{"formula": "CdZnSe₂", "sg": "P3m1, trigonal", "case": "Se_Cd", "xc": "HSE06", "(2+/1+) CTL above the VBM [eV]": 0.29, "(2+/1+) CTL below the CBM [eV]": 1.47, "(1+/0) CTL above the VBM [eV]": 0.53, "(1+/0) CTL below the CBM [eV]": 1.23, "(0/2-) CTL above the VBM [eV]": 1.48, "(0/2-) CTL below the CBM [eV]": 0.28}
{"formula": "GeSiO₄", "sg": "P3₁21, trigonal", "case": "Hᵢ", "xc": "r²SCAN with HSE06 band edges", "(1+/1-) CTL above the VBM [eV]": 4.63, "(1+/1-) CTL below the CBM [eV]": 1.88}
{"formula": "double perovskite Sr₂CaMoO₆", "case": "Co_Mo", "xc": "HSE06", "(1+/0) CTL above the VBM [eV]": 0.75, "(1+/0) CTL below the CBM [eV]": 3.03, "(0/1-) CTL above the VBM [eV]": 0.91, "(0/1-) CTL below the CBM [eV]": 2.87, "(1-/2-) CTL above the VBM [eV]": 1.70, "(1-/2-) CTL below the CBM [eV]": 2.09}
{"formula": "Bi2S6O21", "sg": "P-1", "case": "O vacancy, site 2i at 0.27 0.72 0.44", "xc": "r²SCAN+rVV10 with HSE06 band edges", "remark": "further charges may be stable", "(2+/0) CTL above the VBM [eV]": 1.82, "(2+/0) CTL below the CBM [eV]": 4.20}
{"formula": "c-BN", "case": "C_N-O_N", "xc": "HSE06", "remark": "at or just beyond a band edge in HSE06", "(0/2-) CTL above the VBM [eV]": 5.96, "(0/2-) CTL below the CBM [eV]": -0.16}
{"formula": "Cu₂CdSnTe₄", "sg": "I4̄2m, tetragonal", "case": "Cu_Cd", "xc": "r²SCAN+rVV10 with HSE06 band edges", "(0/1-) CTL above the VBM [eV]": 0.04, "(0/1-) CTL below the CBM [eV]": 0.67}
{"formula": "Pb₃SnTe₄", "sg": "P4/mmm, tetragonal", "case": "V_Te, 1d site at (0.5, 0.5, 0.5)", "xc": "r²SCAN+rVV10 with HSE06 band edges", "remark": "further charges may be stable", "(2+/0) CTL above the VBM [eV]": 0.28, "(2+/0) CTL below the CBM [eV]": 0.37}
{"formula": "(H₃O)LiSO₄", "sg": "Pna2₁, orthorhombic", "case": "Oᵢ", "xc": "HSE06", "(2+/1+) CTL above the VBM [eV]": 0.17, "(2+/1+) CTL below the CBM [eV]": 7.52, "(1+/0) CTL above the VBM [eV]": 1.97, "(1+/0) CTL below the CBM [eV]": 5.72, "(0/1-) CTL above the VBM [eV]": 2.35, "(0/1-) CTL below the CBM [eV]": 5.34}